Calculated properties

* Al₃GaN₄ (Pm, No. 6): G0W0@r2SCAN (with r2SCAN's spin-orbit coupling added) theoretical least direct gap by G0W0 with spin-orbit coupling 5.52 eV, theoretical excess of the least direct gap over the band gap by G0W0 with spin-orbit coupling 0.00 eV